Calculated properties

vdW-DF-cx gives BaSr4Y4 [I4/mmm] a mean density of states in a window of roughly ±0.2 eV centred on EF of 1.707 states/eV per atom.

B3PW91 gives C14H8Se2 [P21/c] (+2% biaxial strain in the (100) plane) a calculated smallest direct gap of 3.631 eV.

r2SCAN predicts that corundum-type In2O3 (remark: doubtful) has a reciprocal of the direction-averaged inverse hole effective mass of 1.658 m0.

BEEF-vdW gives Fe2C [I4/mcm] a cell volume per atom of 9 A^3/atom.

WC predicts that NaAgMnH6 [F-43m] has a min. optical phonon freq. at Γ (imag. as negative) of -544.8 cm^-1.

PBEsol gives BaHfSb2O8 [C2/m] a me* of 0.45 m0.

r2SCAN gives Sc2MnAgC [P4/mmm] (+2.25% shear strain between [001] and [110]) a mean density of states in a window of roughly ±0.4 eV centred on EF of 0.477 states/eV per atom, a maximum atom-resolved spin moment of 3.366 μB, a strain energy per atom of 1.611 meV/atom and a τ of 1.402 GPa.

MACE-MPA-0 (machine-learned potential) gives In4PAs2Sb [P-4m2] (remark: without LO-TO splitting) a highest Γ-point phonon frequency of 286 cm^-1.

r2SCAN gives Hg3Mn4S3Te4 [R3m] a cell volume per atom of 29 A^3/atom.

SCAN gives CaCu2TiS4 [I222] (at 3 GPa) a calculated energy band gap of 0.0 eV.

HSE06+D3 gives CO2 [Pbcn] (-0.75% biaxial strain in the (100) plane) a d_max from C to its first coordination shell of 1.162 Å.

PET-OMat-S (machine-learned potential) predicts that FeZnSn2O6 [R3] (remark: without LO-TO splitting) has a highest Γ-point phonon frequency of 578 cm^-1.

MEAM (force field) gives CoPd2 [Immm] (remark: without LO-TO splitting) a highest Γ-point phonon frequency of 268 cm^-1.

r2SCAN predicts that Ba2LuWO6 [P4/mmm] (P4/mmm order with 33% unlike pairs) has a cell volume per atom of 15 A^3/atom.

HISS gives SrSn2NiF8 [P2/m] (on the lattice of SrCo2NiF8) a calculated energy band gap of 3.0 eV.

SevenNet-0 (machine-learned potential) predicts that CdMg7S6Se2 [P3m1] (+3% biaxial strain in the (0001) plane) has a cell volume per atom of 25 A^3/atom.

HSE06 gives ZrIr2Co [P4/mmm] (-3.6% biaxial strain in the (100) plane, other dimensions held) a mean density of states in a window of roughly ±0.2 eV centred on EF of 0.431 states/eV per atom, a mean Fermi velocity ⟨vF⟩ of 6.378 10⁵ m/s, a strain energy per atom of 80.02 meV/atom and an average in-plane normal stress (+ tensile, − compressive) of -27.08 GPa.

r2SCAN gives In4N2AsSb [P-4m2] (+1% uniaxial strain along [100]) a mean density of states in a window of roughly ±0.2 eV centred on EF of 0.231 states/eV per atom, a strain energy per atom of 0.262 meV/atom and a uniaxial stress (+ tensile, − compressive) of 0.484 GPa.

PBEsol gives PtIn4 [Im-3m] an E_form of -0.1 eV per atom.

HSE06 predicts that UIr3 [Pm-3m] has a calculated energy band gap of 0.0 eV. As measured, it has a band gap of 0 eV (AuCu3 type, a metal, no gap).

HSE06 gives Ta2Nb2Ru5Co [Cm] (Cm order with 60% unlike pairs) a mean density of states in a window of roughly ±0.4 eV centred on EF of 0.317 states/eV per atom.

GFN1-xTB (tight binding) gives WMoSSe3 [Pm] (-0.8% uniaxial strain along [010]) (remark: doubtful: it relaxed to a cell whose proportions differ from the given one's by over 8%) a calculated smallest direct gap of 1.423 eV.

PBEsol gives GeZr3O8 [P-4m2] a reciprocal of the direction-averaged inverse hole effective mass of 1.280 m0.

PBEsol gives AuBGeS4 [I-4] (on the lattice of AgBGeS4) a mean nearest-neighbour distance of 2.050 Å and a mean Au-site bond distance (CN = 4) of 2.453 Å.